Computed values

With DFT-PBEsol, we obtain for a neutral Ga-on-Ni antisite in UNiGa5 [P4/mmm] (28-atom cell) (remark: not the ground state) a density of states within about 0.4 eV of the Fermi level of 0.986 states/eV per atom, a spin polarisation near the Fermi level of 40.91 % and a largest spin moment on one atom of 1.454 μB. Calculations on a neutral palladium antisite on the silicon site in HfPdSi [Pnma, no. 62] (24-atom cell, from the pure elements) with PET-OMat-S (machine-learned potential) yield a formation energy of 1.29 eV. Calculations on a neutral Au interstitial in LaYAuZn [P4mm] (32-atom cell, from the pure elements) with DFT-r2SCAN (remark: doubtful: a label or description may not fit the structure that was computed) yield a formation energy of 0.21 eV. With PBEsol+DMFT, we obtain for Au substituting for Co (site 5 of 6) in Ir3Co11 [P-6m2] (9.09% Au) a largest lasting moment of a d shell in the paramagnet of 1.105 μB and a largest instantaneous moment of a d shell of 1.710 μB. Calculations on a bromine-for-oxygen substitution in BaCu2O2 [I4_1/amd, no. 141] (1 in 12) with MACE-MPA-0 (machine-learned potential) yield a substitution energy of 2.39 eV. Calculations on Bi4S2TeSeCl4 [Cm, no. 8] with DFT-r2SCAN (remark: doubtful: it includes the strain energy of another functional's geometry) yield a formation energy of -0.73 eV/atom. Calculations on an antimony-for-selenium substitution (site 4 of 4) in MgPb7Se8 [C2/m, no. 12] (12.5% Sb) with DFT-HSE06 yield a calculated widest gap near the Fermi level of 0.344 eV and a calculated gap between filled and empty levels of 0.000 eV. With HSEsol+SOC, we obtain for a (100) film of NbIr2Cu (about 8 Å thick ({110} on the underlying tetragonal axes), with Pd for the outermost Cu) (remark: doubtful) a density of states within about 0.2 eV of the Fermi level of 0.402 states/eV per atom. Calculations on a (1 0 0)-oriented Ba2CrO3F surface [P4/nmm, no. 129] (9.8 Å film) with WC yield a net magnetic moment of 0.43 μB/atom. Calculations on the (010) surface of V3W3Mo2 [Immm] (4.4 Å film) with DFT-r2SCAN (remark: doubtful: the k-mesh, or the interpolation on it, may be too coarse) yield a density of states within about 0.2 eV of the Fermi level of 1.161 states/eV per atom. Calculations on a neutral niobium vacancy defect in NbRu2Fe [P4/mmm, no. 123] (32-atom cell) with DFT-r2SCAN yield a density of states within about 0.4 eV of the Fermi level of 0.472 states/eV per atom, a spin polarisation near the Fermi level of 10.64 %, a net spin moment of the cell of 35.92 μB and a largest spin moment on one atom of 3.459 μB. With DFT-r2SCAN, we obtain for a neutral Al vacancy in CaAl2S2Se2 [Cccm] (56-atom cell) a net spin moment of the cell of 1 μB and a largest spin moment on one atom of 0.450 μB. With DFT-r2SCAN, we obtain for NiBi2O6 [P4_2/mnm, no. 136] (remark: doubtful) a largest spin moment on one atom of 1.615 μB. Calculations on the (11-20) surface of Sr2SbBr [R-3m] (9.5 Å film) with DFT-r2SCAN yield an electron affinity of 2.56 eV. Calculations on a (1 0 0)-oriented Cs2IrClBr5 surface [I4mm, no. 107] (3.7 Å film) with r²SCAN+D3(BJ)-ATM (remark: doubtful: the gap is so narrow that the bands may be crossed or inverted) yield a calculated band gap of 0.12 eV. With DFT-PBEsol, we obtain for a neutral lanthanum antisite on the barium site in BaLaF5 [C2/c, no. 15] (28-atom cell) a net spin moment of the cell of 1 μB and a largest spin moment on one atom of 0.250 μB.